Calculated properties

compound & space group & functional & result \\
\hline
ScRh6Ge4 & P-6m2, no. 187 & r²SCAN & shear modulus 75.4 GPa; Young's modulus 201 GPa; Poisson ratio 0.33; density 9.55 g/cm³; hydrostatic bulk modulus 201 GPa; universal anisotropy index 0.18 \\
Sc4MgRh2Pd & R-3m, no. 166 & r²SCAN & unscreened plasma energy of free electrons 3.92 eV; least unscreened plasma energy over polarisations 3.59 eV; lowest plasmon 12.53 eV; plasmonic quality −ε1/ε2 at 633 nm 0.03; sunlight absorbed by an opaque piece 44 %; daylight through a 10 nm film 41 % \\
SrHg2F8 & I422, no. 97 & r²SCAN & electrons per atom (filled shells, Hg 5d) 9.5; band centre from the valence band top (filled shells, Hg 5d) -5.10 eV; electrons per atom (filled shells, F 2p) 5.6; band centre from the valence band top (filled shells, F 2p) -2.25 eV \\
C12H14N2O2S & P2_1, no. 4 & r²SCAN+rVV10 & electron mass (along b) 0.85 m_e; electron mass (along a) 9.5 m_e \\
ThTe2I2 & C2/m, no. 12 & HSE06 & theoretical band gap 1.43 eV \\
Sr4RhCu3 & Pmm2, no. 25 & r²SCAN & resistivity times mean free path along worst axis 38.6 ×10⁻¹⁶ Ω m² \\
Cu2Ga2TeSe3 & C2, no. 5 & r²SCAN & formation energy -0.50 eV/atom \\
Cr2MnSnN & P4/mmm, no. 123 & r²SCAN & states at the Fermi level per eV per atom of its element (Cr 3d) 0.50; states at the Fermi level per eV per atom of its element (Mn 3d) 0.39; states at the Fermi level per eV per atom of its element (Sn 5s) 0.077; states at the Fermi level per eV per atom of its element (Sn 5p) 0.36; states at the Fermi level per eV per atom of its element (N 2p) 0.053 \\